[PET-OMat-S (machine-learned potential)] tetragonal Pt5NiCu4 (P4/mmm, tetragonal) (remark: without LO-TO splitting): highest optical phonon frequency at Γ = 234 1/cm